Calculated properties

CCSD(T)//ωB97X-D3(BJ) run on gaseous RuF(NH2), name: amidofluororuthenium (remark: not checked against measurements) finished: vertical ionization energy = 8.89 eV, adiabatic ionization energy = 8.68 eV, vertical electron affinity = 1.57 eV, adiabatic electron affinity = 1.65 eV, anion vertical detachment energy = 1.76 eV
B2GP-PLYP-D3(BJ)//ωB97X-D3(BJ) run on gaseous Si(OMe)3(OiPr), name: isopropoxytrimethoxysilane (remark: not checked against measurements) finished: vertical ionization energy = 10.34 eV, adiabatic ionization energy = 9.33 eV
B2GP-PLYP-D3(BJ)//ωB97X-D3(BJ) run on gaseous Si(nPr)(OMe)2, name: dimethoxo(propyl)silicon (remark: not checked against measurements) finished: vertical ionization energy = 7.07 eV, adiabatic ionization energy = 5.70 eV, vertical electron affinity = 0.32 eV, adiabatic electron affinity = 1.08 eV, anion vertical detachment energy = 1.84 eV
ωB97M-V//ωB97X-D3(BJ) run on gaseous Ru(allyl)Cl(CO)3, name: (allyl)tricarbonylchlororuthenium (remark: not checked against measurements) finished: vertical ionization energy = 9.23 eV, adiabatic ionization energy = 8.42 eV, adiabatic electron affinity (the anion is rearranged) = 1.05 eV, anion vertical detachment energy (the anion is rearranged) = 2.69 eV
PBE0-D3(BJ)//ωB97X-D3(BJ) run on gaseous InMePh, name: methyl(phenyl)indium (remark: not checked against measurements) finished: vertical ionization energy = 6.81 eV, adiabatic ionization energy = 5.74 eV, vertical electron affinity = 0.99 eV, adiabatic electron affinity = 1.45 eV, anion vertical detachment energy = 1.74 eV
B2GP-PLYP-D3(BJ)//ωB97X-D3(BJ) run on gaseous NbCl5(AsH3), name: (arsine)pentachloroniobium (remark: not checked against measurements) finished: vertical ionization energy = 10.19 eV, vertical electron affinity = 2.51 eV, adiabatic electron affinity = 2.89 eV, anion vertical detachment energy = 3.12 eV
B2GP-PLYP-D3(BJ)//ωB97X-D3(BJ) run on gaseous MeCN, name: acetonitrile finished: vertical ionization energy = 12.50 eV, adiabatic ionization energy = 12.06 eV
PBE0-D3(BJ)//ωB97X-D3(BJ) run on gaseous BMe2(OH), name: hydroxydimethylborane (remark: not checked against measurements) finished: vertical ionization energy = 10.62 eV, adiabatic ionization energy = 9.73 eV
r2SCAN-D4//ωB97X-D3(BJ) run on gaseous AsH2(OEt), name: ethoxyarsine (remark: not checked against measurements) finished: vertical ionization energy = 9.77 eV, adiabatic ionization energy = 8.86 eV
r2SCAN-D4//ωB97X-D3(BJ) run on gaseous ZnEt2(py), name: diethyl(pyridine)zinc (remark: not checked against measurements) finished: vertical ionization energy = 7.36 eV, adiabatic ionization energy = 6.59 eV, adiabatic electron affinity = 0.57 eV, anion vertical detachment energy = 0.83 eV
ωB97M-V//ωB97X-D3(BJ) run on gaseous CH2(SiH3)2, name: 1,3-disilapropane finished: vertical ionization energy = 10.97 eV, adiabatic ionization energy = 9.93 eV
PBE0-D3(BJ)//ωB97X-D3(BJ) run on gaseous MoCpH2, name: (cyclopentadienyl)dihydridomolybdenum (remark: not checked against measurements) finished: vertical ionization energy = 7.79 eV, adiabatic ionization energy (the cation is rearranged) = 6.62 eV, vertical electron affinity = 0.77 eV, adiabatic electron affinity = 1.07 eV, anion vertical detachment energy = 1.26 eV